## Cd2Ge2PSbAs2 [C2]
DFT (r2SCAN) results
frequency of the highest optical mode at Γ in the computed cell: 349.4 cm-1

## ordered In₀.₂₅Al₀.₇₅Sb [Pmm2], ε_[100] = +1.6%, uniaxial
DFT (r2SCAN) results
remark: without LO-TO splitting
highest optical phonon frequency at Γ: 326 cm-1